Calculated properties

1. missing O atom near the interface of amorphous HfO2 with amorphous In2O3, 5.4 Å from interface 1 in a-HfO2, coordinated by 2 Hf: r2SCAN (remark: one site in one model; one charge is only metastable; the same calculation in HSE06 missed its lab check) transition level above valence band of amorphous In2O3 (+1/0) 2.28 eV